First-principles data

* InAgKCsCl6 (P4/nmm): PET-MAD-S 1.6 (machine-learned potential) highest zone-centre vibration of the computed cell 297.2 cm⁻¹, energy relative to the F-43m order -2.561 meV/atom
* NbFeTe4 (P2/m), at 3 GPa: rev-vdW-DF2 lattice constant a 6.125 Å, lattice constant b 3.655 Å, lattice constant c 6.307 Å, density 7.754 g/cm³, mean distance to the nearest neighbour 2.627 Å, mean distance from the Te site to its 3 nearest neighbours 2.680 Å
* Cs2Rb2NCl (Pm): DFT-LDA volume 33.0 Å³/atom
* bcc Cs: r²SCAN elastic constant C44 1.21 GPa, Poisson's ratio (Hill average) 0.338 [experimental value: C44 1.48 GPa (bcc, single crystal, 78 K), Poisson's ratio 0.295 (bcc, 298 K)]
* Ti2HfBa3O9 (Amm2): revPBE (remark: doubtful: it includes the strain energy of another functional's geometry) formation energy -2.94 eV/atom
* VYNaO4 (I4mm): PET-OMat-S (machine-learned potential) lowest optical phonon at the zone centre (negative if imaginary) -82.76 cm⁻¹
* TaTi4C2N3 (R3m): PET-MAD-S 1.6 (machine-learned potential) elastic constant C44 189.0 GPa, Poisson's ratio (Hill average) 0.239, longitudinal speed of sound in a polycrystal 8.020 km/s, transverse speed of sound in a polycrystal 4.694 km/s, elastic Debye temperature 718.7 K
* W3NbS8 (Imm2): rev-vdW-DF2 calculated band gap 0.00 eV